Ti4Si3Ge (Cmmm, #65) by r²SCAN -> lattice constant a 7.294 Å, unit-cell edge length b 8.583 Å, cell parameter along the c axis 3.786 Å, ρ 4.881 g/cm³, mean nearest-neighbour distance 2.619 Å
MgZrIrIn (F-43m, #216), +3% (001) biaxial strain by DFT-LDA -> V/N 17.4 Å^3/atom
Ni2AuGa (Fm-3m, #225) by r²SCAN -> electronic density of states near the Fermi level (within about 0.2 eV) 0.551 states/eV per atom, average Fermi velocity 5.749 10⁵ m/s
K3VO4 (I-42m, #121), +2% biaxial strain in (001), no Poisson relaxation by r²SCAN (remark: without LO-TO splitting) -> ω_max(Γ) 819 cm-1